With r²SCAN+rVV10, we obtain for C12H10Co2O11S2 (C2/c, no. 15) a number of electrons in occupied 3d states per Co atom of 7.2, an occupied Co 3d band centre relative to the VBM of -1.91 eV, a number of electrons in occupied 1s states per H atom of 0.5, an occupied H 1s band centre relative to the VBM of -7.74 eV, a number of electrons in occupied 2p states per C atom of 2.3 and an occupied C 2p band centre relative to the VBM of -5.62 eV.
With r²SCAN, we obtain for HfCo2SiC (Cmcm) a number of electrons in occupied 5d states per Hf atom of 3.0, a number of electrons in occupied 3d states per Co atom of 7.8, a cobalt 3d band centre (filled states only, Fermi level at zero) of -2.72 eV, a number of electrons in occupied 3p states per Si atom of 3.0, a silicon 3p band centre (filled states only, Fermi level at zero) of -4.53 eV and a number of electrons in occupied 2p states per C atom of 3.3.
Calculations on Gd3NiGa5 (P-62m) with r²SCAN yield a number of electrons in occupied 4s states per Ga atom of 1.0, a gallium 4s band centre (filled states only, Fermi level at zero) of -6.65 eV, a number of electrons in occupied 4p states per Ga atom of 2.2 and a gallium 4p band centre (filled states only, Fermi level at zero) of -2.76 eV.
With r²SCAN, we obtain for PdPtAgAu (R3m, no. 160) a number of electrons in occupied 4d states per Pd atom of 9.3, a palladium 4d band centre (filled states only, Fermi level at zero) of -2.17 eV, a number of electrons in occupied 5d states per Pt atom of 9.0, a platinum 5d band centre (filled states only, Fermi level at zero) of -2.80 eV, a number of electrons in occupied 4d states per Ag atom of 9.9 and a silver 4d band centre (filled states only, Fermi level at zero) of -4.54 eV.
With r²SCAN, we obtain for La3IrPt2Ga3 (P-62m, no. 189) a number of electrons in occupied 5d states per Pt atom of 8.9, a platinum 5d band centre (filled states only, Fermi level at zero) of -3.47 eV, a number of electrons in occupied 4s states per Ga atom of 1.2, a gallium 4s band centre (filled states only, Fermi level at zero) of -6.27 eV, a number of electrons in occupied 4p states per Ga atom of 2.1 and a gallium 4p band centre (filled states only, Fermi level at zero) of -2.77 eV.
Calculations on BaV2O5(SeO3) (Pnma, no. 62) with r²SCAN yield a number of electrons in occupied 2p states per O atom of 4.8 and an occupied O 2p band centre relative to the VBM of -2.19 eV.
Calculations on Pd2Au3Bi2 (P-1, no. 2) with r²SCAN yield a number of electrons in occupied 6p states per Bi atom of 3.1 and a bismuth 6p band centre (filled states only, Fermi level at zero) of -3.66 eV.
With r²SCAN, we obtain for Nb12WSn3 (Pmmm, no. 47) a number of electrons in occupied 4d states per Nb atom of 4.3, a niobium 4d band centre (filled states only, Fermi level at zero) of -1.88 eV, a number of electrons in occupied 5d states per W atom of 4.8, a tungsten 5d band centre (filled states only, Fermi level at zero) of -2.05 eV, a number of electrons in occupied 5s states per Sn atom of 1.2 and a tin 5s band centre (filled states only, Fermi level at zero) of -8.41 eV.
With r²SCAN, we obtain for NbSbO4 (Pnna, no. 52) a number of electrons in occupied 4d states per Nb atom of 2.5, an occupied Nb 4d band centre relative to the VBM of -4.06 eV, a number of electrons in occupied 5s states per Sb atom of 1.6, an occupied Sb 5s band centre relative to the VBM of -5.92 eV, a number of electrons in occupied 5p states per Sb atom of 1.4 and an occupied Sb 5p band centre relative to the VBM of -3.67 eV.
Calculations on Ag6ZnGa8 (R-3, no. 148) with r²SCAN yield a number of electrons in occupied 4d states per Ag atom of 9.8, a silver 4d band centre (filled states only, Fermi level at zero) of -5.25 eV, a number of electrons in occupied 3d states per Zn atom of 10, a zinc 3d band centre (filled states only, Fermi level at zero) of -7.66 eV, a number of electrons in occupied 4s states per Ga atom of 1.2 and a gallium 4s band centre (filled states only, Fermi level at zero) of -6.38 eV.
With r²SCAN, we obtain for Pd7P2Te (I4/mmm, no. 139) a number of electrons in occupied 5p states per Te atom of 4.0 and a tellurium 5p band centre (filled states only, Fermi level at zero) of -4.76 eV.
With r²SCAN, we obtain for GdRh2In (P4/mmm, no. 123) a number of electrons in occupied 5s states per In atom of 1.0, an indium 5s band centre (filled states only, Fermi level at zero) of -6.71 eV, a number of electrons in occupied 5p states per In atom of 2.1 and an indium 5p band centre (filled states only, Fermi level at zero) of -3.20 eV.
With r²SCAN, we obtain for Sr3RhZn (Pmmn) a number of electrons in occupied 4d states per Rh atom of 9.1, a rhodium 4d band centre (filled states only, Fermi level at zero) of -1.80 eV, a number of electrons in occupied 3d states per Zn atom of 10 and a zinc 3d band centre (filled states only, Fermi level at zero) of -7.34 eV.
Calculations on Ba3Ce2(CO3)5F2 (C2/m) with r²SCAN+U yield a number of electrons in occupied 2p states per C atom of 1.3, an occupied C 2p band centre relative to the VBM of -7.88 eV, a number of electrons in occupied 2p states per O atom of 4.7, an occupied O 2p band centre relative to the VBM of -5.03 eV, a number of electrons in occupied 2p states per F atom of 5.6 and an occupied F 2p band centre relative to the VBM of -4.88 eV.
With r²SCAN, we obtain for TiNi2B4 (Immm, no. 71) a number of electrons in occupied 3d states per Ti atom of 2.9, a titanium 3d band centre (filled states only, Fermi level at zero) of -3.34 eV, a number of electrons in occupied 3d states per Ni atom of 8.7, a nickel 3d band centre (filled states only, Fermi level at zero) of -2.91 eV, a number of electrons in occupied 2p states per B atom of 2.7 and a boron 2p band centre (filled states only, Fermi level at zero) of -5.43 eV.
Calculations on YScSb (I4/mmm, no. 139) with r²SCAN+rVV10 yield a number of electrons in occupied 5p states per Sb atom of 3.9 and an antimony 5p band centre (filled states only, Fermi level at zero) of -3.33 eV.
With r²SCAN, we obtain for KLi4Cu3F12 (Im-3, no. 204) a number of electrons in occupied 3p states per K atom of 6.0, a potassium 3p band centre (filled states only, Fermi level at zero) of -10.54 eV, a number of electrons in occupied 3d states per Cu atom of 8.9, a copper 3d band centre (filled states only, Fermi level at zero) of -2.03 eV, a number of electrons in occupied 2p states per F atom of 5.7 and a fluorine 2p band centre (filled states only, Fermi level at zero) of -3.36 eV.
Calculations on C12H14Cl6N2Pu (P-1) with r²SCAN+rVV10 yield a number of electrons in occupied 2p states per N atom of 3.4, an occupied N 2p band centre relative to the VBM of -6.99 eV, a number of electrons in occupied 1s states per H atom of 0.6, an occupied H 1s band centre relative to the VBM of -5.92 eV, a number of electrons in occupied 6d states per Pu atom of 1.6 and an occupied Pu 6d band centre relative to the VBM of -2.33 eV.
Calculations on V5Si2P (I4/mcm) with r²SCAN yield a number of electrons in occupied 3d states per V atom of 4.1, a vanadium 3d band centre (filled states only, Fermi level at zero) of -2.29 eV, a number of electrons in occupied 3p states per Si atom of 3.0, a silicon 3p band centre (filled states only, Fermi level at zero) of -4.40 eV, a number of electrons in occupied 3p states per P atom of 3.8 and a phosphorus 3p band centre (filled states only, Fermi level at zero) of -5.07 eV.
With r²SCAN+rVV10, we obtain for gallium sesquiselenide (C2/m, no. 12) a number of electrons in occupied 4s states per Ga atom of 1.0, an occupied Ga 4s band centre relative to the VBM of -6.98 eV, a number of electrons in occupied 4p states per Ga atom of 1.7, a number of electrons in occupied 4p states per Se atom of 4.4 and an occupied Se 4p band centre relative to the VBM of -2.65 eV.
Calculations on Nb2Ni9Al (P4/mmm, no. 123) with r²SCAN yield a number of electrons in occupied 4d states per Nb atom of 4.4, a niobium 4d band centre (filled states only, Fermi level at zero) of -4.01 eV, a number of electrons in occupied 3d states per Ni atom of 8.8, a nickel 3d band centre (filled states only, Fermi level at zero) of -2.69 eV, a number of electrons in occupied 3p states per Al atom of 2.6 and an aluminum 3p band centre (filled states only, Fermi level at zero) of -4.52 eV.
With r²SCAN, we obtain for ScAgAu3 (Cm, no. 8) a number of electrons in occupied 3d states per Sc atom of 1.9, a scandium 3d band centre (filled states only, Fermi level at zero) of -2.68 eV, a number of electrons in occupied 4d states per Ag atom of 9.8, a silver 4d band centre (filled states only, Fermi level at zero) of -4.98 eV, a number of electrons in occupied 5d states per Au atom of 9.7 and a gold 5d band centre (filled states only, Fermi level at zero) of -4.74 eV.
Calculations on Y6Bi2As3Te (C2/m, no. 12) with r²SCAN+rVV10 yield a number of electrons in occupied 4d states per Y atom of 2.0, a number of electrons in occupied 6s states per Bi atom of 1.6, a bismuth 6s band centre (filled states only, Fermi level at zero) of -10.99 eV, a number of electrons in occupied 6p states per Bi atom of 3.9, a bismuth 6p band centre (filled states only, Fermi level at zero) of -2.39 eV and a number of electrons in occupied 4s states per As atom of 1.5.
Calculations on ordered Cs1.5RbK0.5As (P3m1, no. 156) with r²SCAN+rVV10 yield a number of electrons in occupied 5p states per Cs atom of 6.0, an occupied Cs 5p band centre relative to the VBM of -9.97 eV, a number of electrons in occupied 4p states per Rb atom of 6.0, an occupied Rb 4p band centre relative to the VBM of -12.29 eV, a number of electrons in occupied 3p states per K atom of 6.0 and an occupied K 3p band centre relative to the VBM of -15.48 eV.